DFT results

formula, space group, case, method, remark, result
the gas-phase ion-pair formation e⁻ + GaMe(NHMe) → GaMe⁺ + NHMe⁻ + e⁻, -, -, B2GP-PLYP-D3(BJ)//ωB97X-D3(BJ), not checked against measurements, thermodynamic threshold (T = 0 K) 9.26 eV
reaction Si(CH3)2(NH2)(NHSiH3) + H3PO4 → Si(CH3)2(NH2)(OP(O)(OH)2) + SiH3(NH2) in aqueous solution, -, "purely implicit solvation in pure water, undissociated molecules at 1 M", r2SCAN-D4/SMD//B3LYP-D4, checked against only a few measurements, free-energy change ΔG from reactants to products at 25 °C -80.1 kJ/mol
a-InGaZnO4 with interstitial H, -, "average over sites, Fermi energy at the conduction band bottom, with respect to ½H2", hybrid DFT (HSE06), "a learned potential made the glass; not checked against measurements; some of its traps are shallow in r2SCAN, and may ionise in a larger cell", formation energy in charge state -1 0.70 eV
zinc-blende SiGe, F-43m, "interstitial Fe, an ordered alloy, net spin 3 μB at charge +1 and 2 μB at charge 0", DFT (r2SCAN), "from an extrapolated curve; such barriers missed their lab check, and real ones can be far lower", "electron capture barrier Eb (classical, CCD, initial charge state q = +1) 0.91 eV; ΔEb for hole capture, q = 0 (classical, from potential energy curves along the configuration coordinate) 0.00 eV"
the gas-phase dissociative electron attachment e⁻ + CoF2Cl → CoF2⁻ + Cl, -, -, ωB97M-V//ωB97X-D3(BJ), not checked against measurements, thermodynamic threshold (T = 0 K) -0.08 eV
electron-impact ion-pair formation from gas-phase AlF(NH2)2 giving Al(NH2)2⁺ and F⁻, -, -, B2GP-PLYP-D3(BJ)//ωB97X-D3(BJ), not checked against measurements, thermodynamic threshold (T = 0 K) 10.10 eV
electron-impact cracking of SiH2(AsH3) gas to SiH(AsH3)⁺ + H + 2e⁻, -, -, PBE0-D3(BJ)//ωB97X-D3(BJ), not checked against measurements, thermodynamic threshold (T = 0 K) 10.06 eV
"polar orthorhombic (Pca21) HfO2 with Al on 12.5% of the cation sites and compensating vacancies on 3.12% of the O sites, with the dopants filling adjacent cation planes in turn, normal to the polar phase's c axis", -, "stress-free, Hf28Al4O62 cell", DFT-PBEsol, not checked against measurements, calculated band-gap energy (counting any defect levels) 3.94 eV